compound; case; method; remark; Rice-Wang change in work of separation per solute atom, solute at its most stable site on either fracture surface (negative if embrittling) [eV]
Zn at the fcc Cu Σ27(115)[1-10] symmetric tilt grain boundary; 1 solute atom per 1.00 nm²; RPBE; only its sign in r2SCAN was checked against measurements; -0.19